Computed values

amorphous SiO2 surface with 4.1 fluorine atoms per square nanometer, etch step (*O)3SiF + CF4(g) → (*O)2SiF2 + *OCF3 (CF4 breaking the Si-O back bond), Si center, neighbors before reaction F (1.56 Å), O (1.61 Å), O (1.62 Å) and O (1.64 Å), scission of the 1.64 Å bond, 1.45 nm² cell | r2SCAN+rVV10 (remark: one patch of a glass that a learned potential made; one site of one small amorphous model; the surface is metastable, as it has a lower form; charges from the smooth valence density) | net charge of the gas-derived atoms at the transition state from Bader analysis: -0.05 e | q_Bader summed over the atoms from the gas (adsorbed product state): -0.27 e
rocksalt Al0.75Sc0.25N co-doped with 2.08% Si on the cation sublattice and 2.08% C on the anion sublattice, zero pressure, one Al35Sc12SiCN47 SQS | PBEsol (remark: the same calculation in r2SCAN+rVV10 missed its lab check) | energy relative to the wurtzite phase: 97.0 meV per formula unit
amorphous oxide of In and Ga in the atomic ratio 1:5, O atom (bonded to 1 In and 2 Ga; 1.70 Å from the defect) at interstitial H (charge +1; as a hydroxyl; nearest metals Ga at 2.4 Å, In at 2.6 Å, Ga at 2.7 Å, Ga at 2.9 Å and Ga at 3.0 Å) | r2SCAN (remark: not checked against measurements; a learned potential made the glass; without the cell's charged background, about 0.2 eV higher per unit of positive charge; with the core hole its sign may differ) | initial-state contribution to the O 1s binding energy shift from the average over O atoms in the defect-free film: -0.16 eV | initial-state ΔBE(O 1s) vs. the same atom without the defect: 0.26 eV
amorphous HfO2 on amorphous SiO2, O atom (bonded to 2 Si at 1.67 to 1.71 Å and 1 Hf at 2.44 Å; 3.2 Å from the defect's centre; 1.5 Å into the amorphous SiO2 from the interface) at interstitial H (charge +1; 0.1 Å into the amorphous SiO2 from the interface) in a stack | PBEsol ΔSCF on HSE06 geometries (remark: atoms' shifts narrowly missed their lab check; one small model of the interface) | change in the same atom's O 1s binding energy on introducing the defect: 0.45 eV | O 1s ΔBE, initial-state part (with defect minus without, same atom): 0.43 eV | core-hole screening contribution to the O 1s shift with respect to the same atom in the absence of the defect: 0.02 eV
bare WC(0001), ending in W, ordered monolayer of the phosphonic acid C8H19O3P (R-PO(OH)2 → RPO3H* + ½ H2, R = octyl), packing density 4.55 molecules/nm², 1 per supercell | BEEF-vdW on rev-vdW-DF2 geometries (remark: not checked against measurements) | reaction energy per molecule relative to the uncoated surface and gas-phase molecules (negative = favorable): -2.82 eV | bare-substrate work function: 5.09 eV
monoclinic HfO2, Lu_{Hf}-Ta_{Hf} complex, charge 0, atom: Lu with 7 O at 2.14 to 2.31 Å, part of the defect | HSE06 ΔSCF on r2SCAN geometries (remark: such values missed their lab check, which had only other elements) | ΔEB(Lu 4d) relative to Lu_Hf (q = -1): 0.30 eV
metathesis reaction NbF5 + BBr3 → NbBrF4 + BBr2F in the gas phase | ωB97X-D3(BJ) | distance between the Nb and F atoms of the reacting bond in the first reactant: 1.87 Å | Mayer bond order of the reacting Nb-F bond in the first reactant: 0.93 | Hirshfeld charge q_Nb in reactant 1: 1.16 e | bond distance d(B–Br) (reactant 2, reacting bond): 1.89 Å | Mayer bond index for the B-Br bond that reacts in the second reactant: 1.38 | q_Hirshfeld(B) in reactant 2: 0.09 e
gas-phase conversion of Rh(NH2)3F3 to Rh(NH2)4F2 via protonolysis by NH3 with release of HF | ωB97X-D3(BJ) (remark: spin-contaminated) | entropy of reaction at 298 K and 1 bar: -24.3 J/(mol K) | reaction zero-point energy change ΔE_ZPE: 1.3 kJ mol⁻¹
a shorted capacitor of polar (Pca21) Hf0.5Zr0.5O2 (001) between Ti-ended TiN(111) electrodes, 8 cation planes thick, ordered alloy, rock-salt TiN strained to fit the film, abrupt single-domain model, polarization counted from cubic fluorite, with Y in place of all the outermost cations and 1/2 O removed for each outermost cation at its top interface, polarized toward the top interface, planes counted from the interface that the polarization points away from | r2SCAN+rVV10 (remark: not checked against measurements) | average Bader charge of the cations in cation plane 1: 2.19 e | average Bader charge of the cations in cation plane 2: 2.67 e | average Bader charge of the cations in cation plane 3: 2.67 e | average Bader charge of the cations in cation plane 4: 2.67 e | average Bader charge of the cations in cation plane 5: 2.67 e | average Bader charge of the cations in cation plane 6: 2.67 e
non-crystalline In–Ga–Zn oxide with [In]:[Ga]:[Zn] = 4:2:3, Zn atom (bonded to 4 O; 3.64 Å from the defect) at an O vacancy (charge 0; the missing O was bonded to 1 In, 1 Ga and 1 Zn; nearest metals Ga at 1.7 Å, Zn at 1.9 Å, In at 2.4 Å, Zn at 3.0 Å and Zn at 3.5 Å) | r2SCAN (remark: such values missed their lab check; a learned potential made the glass) | ⁶⁷Zn quadrupole coupling C_Q (eQV_zz/h): 26.6 MHz | ηQ: 0.20
amorphous oxide of In and Ga in the atomic ratio 1:2, In atom (bonded to 5 O; 3.25 Å from the defect) at interstitial H (charge -1; as H on metal; nearest metals Ga at 1.7 Å, In at 1.9 Å, Ga at 3.1 Å, Ga at 3.2 Å and In at 3.2 Å) | HSE06 on r2SCAN geometries (remark: such values missed their lab check, which had only other elements; a learned potential made the glass; usually not the lowest form at this charge; includes a lasting rearrangement of the glass) | C_Q(¹¹⁵In): -150 MHz
(110)-oriented Mo surface carrying 50% of a monolayer of O in threefold hollows with 2×1 ordering, reaction MoO2Cl2 → MoO2Cl* + Cl* (dissociative adsorption), surface cell area 1.12 nm² | rev-vdW-DF2//r2SCAN+rVV10 (remark: r2SCAN+rVV10 missed its lab check on barriers; a lower path may exist; a structure isn't fully relaxed; its electronic state is in doubt; other bonds change too; the path was followed in a higher electronic state) | activation barrier from the start of the path: 0.34 eV
monoclinic ZrO2, N_{O}-Nb_{Zr} complex, charge -1, spin 1/2, on the O site with 4 Zr at a mean 2.21 Å, about C1 symmetry, nucleus: Zr with 6 O at 2.07 to 2.31 Å and 1 N at 2.19 Å, 3.34 Å from the atom with the most spin | PBEsol on HSE06 geometries (remark: hardly checked against measurements for such a metal; the isotropic part is numerically unsure by about 3 MHz; the isotropic part lacks core polarization) | a_iso(⁹¹Zr): -2.33 MHz
amorphous InGaZnO4 with a surface OH density of 6.9 nm⁻², surface O atom (bonded to W of the adsorbate; accepting an H bond from O; 1.2 Å below the adsorbate-free surface's top heavy atom) beside the adsorbed product of the step O-H* + O-W(NtBu)2(NMe2)* → (O)2W(NtBu)2* + HNMe2 (earlier: W(NtBu)2(NMe2)2 binds at O-H and loses NMe2 as HNMe2), adsorption density 0.86 nm⁻² | r2SCAN ΔSCF on r2SCAN+rVV10 geometries (remark: its lab check passed, but had no case like this; one small patch, and a learned potential made the glass; the surface is metastable, as it has a lower form; the product may have lower forms) | O 1s BE (vs. E_vac of the adsorbate-free surface, one-point calibration to experiment): 534.74 eV | oxygen 1s core-electron binding energy shift (ΔCEBE) from the same level in the substrate: 0.20 eV | O 1s CLS in the initial-state approximation, relative to the substrate peak: 0.21 eV | final-state term of ΔEB(O 1s) relative to the substrate peak: -0.01 eV
monoclinic HfO2 (P21/c) alloyed with La and Ta at 6.25% and 6.25% of the metal sites, respectively, -2% biaxial strain relative to the polar phase's (001) plane, lowest-energy orientation for this phase, one Hf28La2Ta2O64 SQS cell | r2SCAN+rVV10 (remark: not checked against measurements) | energy difference from the polar Pca2_1 film, E − E_film(Pca2_1): -13.0 meV per formula unit
C [Fd-3m], interstitial H at the Lomer edge dislocation, Burgers vector 1/2⟨110⟩, line along ⟨110⟩, glide plane (001), core structure: 5/7 ring, one defect per 10.1 Å of line | HSE06 on r2SCAN geometries (remark: the same calculation in r2SCAN missed its lab check in Si; the crystal between the cell's cores is strongly sheared) | defect–dislocation interaction energy, attraction counted as positive, Fermi energy 0.03 eV above the valence band edge: 3.14 eV | defect–dislocation interaction energy, attraction counted as positive, Fermi energy 4.49 eV above the valence band edge: 4.96 eV
thermal ALD of TiSi on Si-terminated TiSi(210) (axes b < c < a) from TiCpCl3, then SiH2Cl2, doses: 10 Pa for 2 s then 100 Pa for 10 s, with 5 s purges | a mean-field microkinetic model on RPBE//rev-vdW-DF2 (worse than guessing on published processes) (remark: this model missed its lab check; the model has no sink for the precursor's carbon, so any that stays limits growth; some by-products' volatility is assumed; no growth of TiSi; that may be false, as this functional puts deposition too far uphill) | net number of Si atoms deposited per unit area per cycle at 100 °C: 0.00 atoms/nm² | net number of Ti atoms deposited per unit area per cycle at 100 °C: 0.00 atoms/nm² | net number of Si atoms deposited per unit area per cycle at 200 °C: 0.00 atoms/nm² | net number of Ti atoms deposited per unit area per cycle at 200 °C: 0.00 atoms/nm² | net number of Si atoms deposited per unit area per cycle at 400 °C: 0.024 atoms/nm² | net number of Ti atoms deposited per unit area per cycle at 400 °C: 0.012 atoms/nm²
Hf in place of one Si atom in the top plane of the Mo/Si-terminated tetragonal MoSi2(110) surface | rev-vdW-DF2 (remark: this method missed its lab check on pure metals) | E_sub (Hf replacing Si, solid Hf and Si as references): 0.03 eV | ΔE_seg (this site minus the equivalent site at 4.5 Å depth): -1.48 eV
gaseous Si(OMe)3(dmp), name: (3-dimethylaminopropyl)trimethoxysilane | binary-encounter-Bethe (BEB) theory on Hartree-Fock orbitals with an ωB97M-V threshold (remark: not checked against measurements) | total EI cross section (70 eV): 30.4 Å² | total EI cross section (100 eV): 30.1 Å² | total EI cross section (200 eV): 24.5 Å² | total EI cross section (500 eV): 14.6 Å² | total EI cross section (1000 eV): 8.92 Å²
substrate-free 1L 2H-MoTe2 with one Fe adatom | HSE06 (remark: the same atoms are lower as another defect; a hybrid suits the metal reservoir poorly; not checked against measurements) | defect formation energy in the neutral charge state, with the Fe chemical potential set by bcc Fe: 2.64 eV
HfSi2 [Cmcm], free-standing 3.16 nm thick (010) film, 21 atomic layers, both faces Si-terminated and cut 2.10 Å above the next Hf layer, 300 K, current along [100] | PBEsol on rescaled r2SCAN geometries (remark: not checked against measurements) | width-normalized ballistic conductance: 14.9 G₀/nm | ballistic conductance per unit area: 0.369 ×10¹⁵ S/m² | ballistic conductance per unit area relative to bulk: 0.983 | electrical conductivity normalized to the bulk value for the same constant relaxation time: 0.833
unpassivated a-Al2O3, one impact of a neutral 35 eV Ar atom, polar angle 0°, aim offset 0.1 Å from the middle of the largest open gap between the top atoms, incoming line 0.60 Å from O (1.6 Å below top) and 1.78 Å from Al (1.7 Å below top), 0 K substrate, depths below the host's highest atom, negative above it | r2SCAN molecular dynamics (remark: one trajectory, not a mean; a learned potential made the glass) | E_kin of the slab at 1 fs: 0.00 eV | E_kin of the slab at 6 fs: 0.00 eV | E_kin of the slab at 11 fs: 0.05 eV | E_kin of the slab at 16.1 fs: 1.77 eV | E_kin of the slab at 18.3 fs: 4.61 eV | E_kin of the slab at 23 fs: 11.99 eV
ZnO(0001) (wurtzite, hydroxylated, 5.6 bridging OH/nm²), surface Zn atom (bonded to 3 O, and to N of the adsorbate; 1.2 Å below the adsorbate-free surface's top heavy atom; one of 2 alike) beside the adsorbed product of the step O-H* + Sn(tBu)(NMe2)3 → O-Sn(tBu)(NMe2)2* + HNMe2, adsorption density 0.92 nm⁻² | HSE06 ΔSCF on r2SCAN+rVV10 geometries (remark: its lab check passed, but had no case like this; the slab has an unscreened polarization field; the slab's own field lowers the top's lines by roughly 0.2 eV against the substrate's; the product may have lower forms) | zinc 2p3/2 core-electron binding energy shift (ΔCEBE) from the same level in the substrate: 0.10 eV
Ge(100)-(2×1):Cl (one Cl per dimer atom) with 1.6 O per nm² adsorbed, reaction H2O(g) → O(surface) + H2(g), surface unit cell of 1.28 nm² | rev-vdW-DF2//r2SCAN+rVV10 (remark: r2SCAN+rVV10 missed its lab check on metals; a rebuilt layer, which a real surface needn't reach) | integral reaction energy at this coverage, averaged from zero coverage: 0.04 eV
a 5-atom Au cluster on monolayer 1T-SnS2, lowest form found, unreacted with the surface | PBEsol (remark: the same calculation in r2SCAN+rVV10 missed its lab check) | ΔE per atom relative to bulk metal: 1.14 eV | per-atom atomisation energy of the adsorbed cluster into gas-phase atoms, leaving the clean slab: 2.60 eV | energy to split into supported clusters of 3 and 2 atoms: 1.24 eV
ordered Hf0.5Zr0.5O2 [Pc], Y_{Zr}-H_{i} complex, polar orthorhombic phase, Hf and Zr in alternate (001) planes, charge -1, spin 1/2, about C1 symmetry, nucleus: Zr with 7 O at 2.05 to 2.25 Å, 3.53 Å from the atom with the most spin | r2SCAN on HSE06 geometries (remark: this charge is never the stable one) | N↑ − N↓ in the atom's Voronoi cell: 0.022 electrons
amorphous oxide of In and Zn in the atomic ratio 5:1, O atom (bonded to 4 In; 3.15 Å from the defect) (the higher in shift of 2 such) at an O vacancy (charge 0; the missing O was bonded to 3 In and 1 Zn; nearest metals In at 2.1 Å, Zn at 2.1 Å, In at 2.1 Å, In at 2.4 Å and In at 3.8 Å) | r2SCAN (remark: not checked against measurements; a learned potential made the glass; it may ionize in a larger cell; with the core hole its sign may differ) | initial-state contribution to the O 1s binding energy shift from the average over O atoms in the defect-free film: 0.17 eV | initial-state ΔBE(O 1s) vs. the same atom without the defect: 0.22 eV
non-crystalline In–Ga–Zn oxide with [In]:[Ga]:[Zn] = 10:1:1, O atom (bonded to 3 In at 2.13 to 2.15 Å), pristine structure from quench run 5 | r2SCAN with semicore states (remark: such values missed their lab check; a learned potential made the glass) | ¹⁷O quadrupole coupling C_Q (eQV_zz/h): 4.66 MHz
amorphous Sc2O3, one N2 molecule, at one cell's lowest site, centred 0.87 Å from the nearest atom of the undisturbed glass, closest contact N to Sc 2.30 Å | r2SCAN+rVV10 (remark: not checked against measurements; a learned potential made the glass; bonds of the glass change; for the intact gas, which may also react with the glass) | E_sol (vs. free gas, < 0 if bound): 1.85 eV | E_sol(with ZPE) − E_sol(without ZPE): 0.08 eV
interstitial O near the a-HfO2/a-InGaZn4O7 interface, depth 0.1 Å in amorphous InGaZn4O7 measured from interface 2, 2 O bonds in the +2 charge state, 1 Ga + 1 Hf + 1 Zn bonds in the -2 charge state | HISS (remark: one site in one model; a metastable level in HSE06; not converged with the cell's size; the same calculation in HSE06 missed its lab check) | (+1/-2) charge transition level above the VBM of amorphous InGaZn4O7: 2.20 eV | (-1/-2) charge transition level above the VBM of amorphous InGaZn4O7: 1.63 eV
P absorbed interstitially beneath the Si-terminated (021) surface of C49 TiSi2, axes a < c < b, 1.2 P atoms/nm², most stable site 2.37 to 4.73 Å deep | rev-vdW-DF2 (remark: the real surface would probably be partly covered by its own adatoms; metastable, as a structure with a displaced host atom lies over 1 eV lower) | maximum displacement of the host atoms: 0.68 Å | lattice distortion energy of the host: 3.28 eV
CH3C adsorbed on Ir(100), 1.19 nm² surface supercell | optB88-vdW//rev-vdW-DF2 | average formation energy per adsorbate at a coverage of 0.8 nm⁻², relative to gas-phase CH4 and H2: 0.69 eV | average formation energy per adsorbate at a coverage of 3.4 nm⁻², relative to gas-phase CH4 and H2: 0.70 eV | average formation energy per adsorbate at a coverage of 5.0 nm⁻², relative to gas-phase CH4 and H2: 0.77 eV | average formation energy per adsorbate at a coverage of 6.7 nm⁻², relative to gas-phase CH4 and H2: 0.82 eV | average formation energy per adsorbate at a coverage of 7.6 nm⁻², relative to gas-phase CH4 and H2: 0.96 eV | average formation energy per adsorbate at a coverage of 8.4 nm⁻², relative to gas-phase CH4 and H2: 1.10 eV